Simulation summary

## Si0.5Ge0.5(100)-(2×1) slab with every dimer atom bonded to a single Cl, etch step (*Si)SiCl3 + HCl(g) → *SiH + SiCl4(g) (HCl breaking the last Si-Si back bond; once the site has reacted with 2 HCl), periodic surface cell, 1.22 nm² in area
transition-state theory on r2SCAN+rVV10 results
remark: this method missed its lab check on barriers; a higher saddle may lie on the way; a lower path may exist; includes the strain of a crowded layer; one random arrangement of the alloy
log10 r (r in s⁻¹ per free site) from the gas phase at 1 Torr, 25 °C: -25.9
log10 r (r in s⁻¹ per free site) from the gas phase at 1 Torr, 250 °C: -13.6
log10 r (r in s⁻¹ per free site) from the gas phase at 1 Torr, 600 °C: -6.8
lg(k/s⁻¹) at 25 °C, reactant already adsorbed: -19.7
lg(k/s⁻¹) at 250 °C, reactant already adsorbed: -6.4

## β-Si3N4(0001) surface with 6.0 NH2 and 6.0 NH groups per nm², etch step (*N)2(*NH)SiF + H2O(g) → (*N)(*NH)SiF(OH) + *NH (H2O breaking the Si-N back bond (to *N)), periodic surface cell, 1.50 nm² in area
transition-state theory on ωB97M-V//r2SCAN+rVV10 with a CCSD(T) cluster correction results
remark: r2SCAN+rVV10 missed its lab check on barriers; a lower path may exist
log10 r (r in s⁻¹ per free site) from the gas phase at 1 Torr, 25 °C: -37.3
log10 r (r in s⁻¹ per free site) from the gas phase at 1 Torr, 250 °C: -20.6
log10 r (r in s⁻¹ per free site) from the gas phase at 1 Torr, 600 °C: -11.6
lg(k/s⁻¹) at 25 °C, reactant already adsorbed: -33.6
lg(k/s⁻¹) at 250 °C, reactant already adsorbed: -14.5
lg(k/s⁻¹) at 600 °C, reactant already adsorbed: -4.3

## α-cristobalite SiO2(101) with 4.9 Cl per nm², etch step (*O)3SiCl + HF(g) → (*O)3SiF + HCl(g) (HF replacing Cl), 1.63 nm² cell
transition-state theory on HSE06-D3(BJ)//r2SCAN+rVV10 results
remark: r2SCAN+rVV10 missed its lab check on barriers
log₁₀ of the barrier-crossing rate (s⁻¹ per free site) from the gas phase at 25 °C and 1 Torr: -17.5
log₁₀ of the barrier-crossing rate (s⁻¹ per free site) from the gas phase at 250 °C and 1 Torr: -8.9
log₁₀ of the barrier-crossing rate (s⁻¹ per free site) from the gas phase at 600 °C and 1 Torr: -4.3
log10 of the rate constant in s⁻¹ for passage from the adsorbed state through the TS at 25 °C: -11.0

## clean Ge(001)-2×1, reaction SiH3CH3(g) → SiH2CH3* + H* (dissociative adsorption; SiH2CH3 goes to the Ge atom and H to the B atom) at the two atoms of one dimer (bare Ge and bare B), 2.56 nm² cell
transition-state theory on RPBE//r2SCAN+rVV10 results
remark: r2SCAN+rVV10 missed its lab check on barriers; a barrierless path may exist; a higher saddle may lie on the way; a lower path may exist; the saddle covers only a later part of the step; the saddle may be that of another motion
log10 r (r in s⁻¹ per free site), from the gas phase at 1 Torr and 300 °C: 0.0
log10 r (r in s⁻¹ per free site), from the gas phase at 1 Torr and 400 °C: 0.3
log10 r (r in s⁻¹ per free site), from the gas phase at 1 Torr and 500 °C: 0.5

## Si(001) 2×1 surface, H-terminated away from the reaction site, with one Sb atom immediately beneath the site, reaction Ge2H6(g) → GeH3* + GeH3* (dissociative adsorption) at the two atoms of one dimer (bare Si and bare Si), slab model with a 2.36 nm² lateral cell
transition-state theory on RPBE//r2SCAN+rVV10 results
remark: r2SCAN+rVV10 missed its lab check on barriers
log10 r (r in s⁻¹ per free site), from the gas phase at 1 Torr and 400 °C: -5.4
log10 r (r in s⁻¹ per free site), from the gas phase at 1 Torr and 600 °C: -3.6
log10 r (r in s⁻¹ per free site), from the gas phase at 1 Torr and 800 °C: -2.4
log10 r (r in s⁻¹ per free site), from the gas phase at 1 Torr and 1000 °C: -1.6

## clean Si(001)-(2×1) surface, reaction SiH2Cl2(g) → SiHCl2* + H* (dissociative adsorption) at neighbouring atoms of two dimers in one row (bare Si and bare Si), slab model with a 2.36 nm² lateral cell
transition-state theory on rev-vdW-DF2//r2SCAN+rVV10 results
remark: r2SCAN+rVV10 missed its lab check on barriers; the path was followed in a higher electronic state
log10 r (r in s⁻¹ per free site), from the gas phase at 1 Torr and 400 °C: 2.0
log10 r (r in s⁻¹ per free site), from the gas phase at 1 Torr and 600 °C: 1.9
log10 r (r in s⁻¹ per free site), from the gas phase at 1 Torr and 800 °C: 1.9
log10 r (r in s⁻¹ per free site), from the gas phase at 1 Torr and 1000 °C: 1.9
common logarithm of the rate constant in s⁻¹ for the adsorbed reactant to cross the barrier at 400 °C: 10.3
common logarithm of the rate constant in s⁻¹ for the adsorbed reactant to cross the barrier at 600 °C: 10.7

## clean Ge(001)-(2×1) surface, reaction Si3H8(g) → SiH(SiH3)2* + H* (dissociative adsorption) at the two atoms of one dimer (bare Ge and bare Ge), slab model with a 2.56 nm² lateral cell
transition-state theory on r2SCAN+rVV10 results
remark: this method missed its lab check on barriers
log10 r (r in s⁻¹ per free site), from the gas phase at 1 Torr and 300 °C: 2.2
log10 r (r in s⁻¹ per free site), from the gas phase at 1 Torr and 400 °C: 1.9
log10 r (r in s⁻¹ per free site), from the gas phase at 1 Torr and 500 °C: 1.6
common logarithm of the rate constant in s⁻¹ for the adsorbed reactant to cross the barrier at 300 °C: 8.3
common logarithm of the rate constant in s⁻¹ for the adsorbed reactant to cross the barrier at 400 °C: 8.9
common logarithm of the rate constant in s⁻¹ for the adsorbed reactant to cross the barrier at 500 °C: 9.3

## 4H-polytype SiC(0001) otherwise covered by H, reaction H2(g) + Cl* → H* + HCl(g) (exchange with a surface group; the two bonds swap partners) at a surface Si atom, H bonded to a neighbouring Si, A = 0.98 nm² per cell
transition-state theory on ωB97M-V//r2SCAN+rVV10 results
remark: not checked against measurements
log10 r (r in s⁻¹ per free site), from the gas phase at 1 Torr and 1100 °C: -6.1
log10 r (r in s⁻¹ per free site), from the gas phase at 1 Torr and 1350 °C: -4.5
log10 r (r in s⁻¹ per free site), from the gas phase at 1 Torr and 1600 °C: -3.3

## NH2- and H-covered AlN(10-10), each outermost Al bearing one NH2 and each outermost N one H, reaction N-AlMe2* + NH3 → N-AlMe(NH2)* + CH4 (co-reactant's ligand exchange; following N-H* + AlMe3 → N-AlMe2* + CH4; the grafted Al is bonded to one N and one NH2 of the surface), slab model with a 0.93 nm² lateral cell
transition-state theory on RPBE//r2SCAN+rVV10 results
remark: r2SCAN+rVV10 missed its lab check on barriers; a higher saddle may lie on the way
log10 r (r in s⁻¹ per free site), from the gas phase at 1 Torr and 100 °C: -12.0
log10 r (r in s⁻¹ per free site), from the gas phase at 1 Torr and 200 °C: -8.8
log10 r (r in s⁻¹ per free site), from the gas phase at 1 Torr and 300 °C: -6.7
log10 r (r in s⁻¹ per free site), from the gas phase at 1 Torr and 400 °C: -5.2

## amorphous Al2O3 with 7.2 F per nm², ligand transfer F* + TiCl4 → Cl* + TiFCl3, which hands Cl to a top Al atom (originally bonded to 2 O and 2 F), 1.11 nm² cell
transition-state theory on r2SCAN+rVV10 results
remark: this method missed its lab check on barriers; a higher saddle may lie on the way; a lower path may exist; much of the barrier may be the way back from a partly reacted state; one patch of a glass that a learned potential made; the products lie above the transition state; the surface is metastable, as it has a lower form
log10 r (r in s⁻¹ per free site) from the gas phase at 1 Torr, 150 °C: 2.2
log10 r (r in s⁻¹ per free site) from the gas phase at 1 Torr, 250 °C: 1.8
log10 r (r in s⁻¹ per free site) from the gas phase at 1 Torr, 350 °C: 1.6
lg(k/s⁻¹) at 150 °C, reactant already adsorbed: 4.1
lg(k/s⁻¹) at 250 °C, reactant already adsorbed: 5.9
lg(k/s⁻¹) at 350 °C, reactant already adsorbed: 7.1